Simulation summary

- Mn3Sn (P6_3/mmc, #194), (0001) slab, 8.5 Å thick layer: r2SCAN meta-GGA (remark: doubtful: it includes the strain energy of another functional's geometry) E_surf 0.94 J/m²
- L21 Ni2MnSn, (110) slab, 8.4 Å thick layer: r2SCAN meta-GGA (remark: doubtful: it includes the strain energy of another functional's geometry) E_surf 1.29 J/m²
- CsTlClI (P4mm, #99), (110) slab, 3.5 Å thick layer: DFT (PBEsol) (remark: doubtful: it includes the strain energy of another functional's geometry) E_surf 0.14 J/m²
- ordered Hf0.5Ti0.5N (P4/mmm, #123), (110) slab, 8.8 Å thick layer: DFT (PBE) (remark: doubtful: it includes the strain energy of another functional's geometry) E_surf 1.30 J/m²
- NiFe (P4/nmm, #129), (110) slab, 5.3 Å thick layer: DFT-LDA (remark: doubtful: it includes the strain energy of another functional's geometry) E_surf 3.21 J/m²
- Ca2Au2Pb (P4/mbm, #127), (100) slab, 3.9 Å thick layer: PBE+D3 (remark: doubtful: it includes the strain energy of another functional's geometry) E_surf 1.10 J/m²
- CoNi2Si6 (P-3m1, #164), (11-20) slab, 7.6 Å thick layer: DFT (PBE) E_surf 1.34 J/m²
- FePt2Ni (Pmmm), (110) surface, 8.6 Å film: PET-OMat-S (machine-learned potential) E_surf 1.72 J/m²
- CaFe2PAs (I4mm, #107), (100) slab, 3.9 Å thick layer: DFT-LDA (remark: doubtful: it includes the strain energy of another functional's geometry) E_surf 1.82 J/m²
- CdHgSSe (R3m, #160), (11-20) slab, 6.3 Å thick layer: DFT-LDA E_surf 0.41 J/m²
- cupric oxide (CuO) (P4_2/mmc, #131), (101) slab, 10.1 Å thick layer: DFT (PBEsol) E_surf 0.76 J/m²
- PdNiSi2 (Pmn2_1, #31), (100) slab, 6.8 Å thick layer: DFT (PBEsol) E_surf 1.80 J/m²
- silver tantalate (AgTaO3) (R-3c, #167), (11-20) slab, 8.2 Å thick layer: PET-OMat-S (machine-learned potential) E_surf 0.87 J/m²
- NbW4 (Fmmm, #69), (010) slab, 6.7 Å thick layer: MACE-MPA-0 (machine-learned potential) E_surf 3.04 J/m²
- hexagonal close-packed nickel, (10-10) slab, 17.2 Å thick layer: CHGNet 0.3.0 (machine-learned potential) E_surf 1.82 J/m²; vs expt.: Ni (Fm-3m): mean surface energy = 2.28 J/m² (crystal-vapor)
- NiCuAl2 (P4/mmm), (110) surface, 4.1 Å film: DFT (PBE) (remark: doubtful: it includes the strain energy of another functional's geometry) E_surf 1.25 J/m²
- γ-copper(I) bromide, (110) slab, 7.9 Å thick layer: DFT (PBEsol) E_surf 0.06 J/m²
- platinum digermanide (PtGe2) (Pnnm, #58), (010) slab, 6.2 Å thick layer: r2SCAN meta-GGA (remark: doubtful: it includes the strain energy of another functional's geometry) E_surf 1.15 J/m²
- NbWSi4 (Cmmm), (010) surface, 12.1 Å film: r²SCAN+rVV10 (remark: doubtful: it includes the strain energy of another functional's geometry) E_surf 2.45 J/m²
- full-Heusler MnNi2Sb, (110) slab, 8.4 Å thick layer: DFT (PBEsol) E_surf 1.17 J/m²
- ordered Hf0.5Ti0.5Si2 (P2/c, #13), (001) slab, 9.1 Å thick layer: DFT (PBE) E_surf 1.74 J/m²
- tetragonal tungsten disilicide, (001) slab, 11.7 Å thick layer: DFT (PBE) (remark: doubtful: it includes the strain energy of another functional's geometry) E_surf 2.53 J/m²
- CaCd2As2 (P-3m1, #164), (11-20) slab, 6.6 Å thick layer: WC (remark: doubtful: it includes the strain energy of another functional's geometry) E_surf 0.83 J/m²
- α-alumina (R-3c, #167), (0001) slab, 8.8 Å thick layer: r2SCAN meta-GGA (remark: doubtful: it includes the strain energy of another functional's geometry) E_surf 1.80 J/m²; vs expt.: Al2O3 (R-3c): mean surface energy = 1 J/m² (from equilibrium with liquid nickel, sessile drop)
- Zr4AuP (P4/mcc, #124), (101) slab, 4.1 Å thick layer: DFT (PBEsol) E_surf 1.75 J/m²
- indium antimonide-I, (110) slab, 13.8 Å thick layer: revPBE (remark: doubtful: it includes the strain energy of another functional's geometry) E_surf 0.31 J/m²
- WRuP2 (Pmn21), (010) surface, 17.4 Å film: DFT (PBEsol) E_surf 2.36 J/m²
- Cd2HgZn2S5 (R3m), (11-20) surface, 4.1 Å film: MACE-MPA-0 (machine-learned potential) E_surf 0.21 J/m²
- α-cristobalite silica (P4_32_12, #96), (100) slab, 7.6 Å thick layer: LAK (remark: doubtful: it includes the strain energy of another functional's geometry) E_surf 0.62 J/m²; vs expt.: SiO2 (phase not stated): mean surface energy = 0.307 J/m² (silica)
- MgHf2N3I (P4/mmm, #123), (110) slab, 11.2 Å thick layer: MACE-MPA-0 (machine-learned potential) E_surf 0.54 J/m²
- iron (Fe) (Fm-3m, #225), (001) slab, 9.1 Å thick layer: WC (remark: doubtful: it includes the strain energy of another functional's geometry) E_surf 2.98 J/m²; vs expt.: Fe (Im-3m): mean surface energy = 1.95 J/m² (in ultra high vacuum or helium)
- Au3CuSn4 (P-3m1, #164), (10-10) slab, 7.4 Å thick layer: DFT (PBEsol) E_surf 0.79 J/m²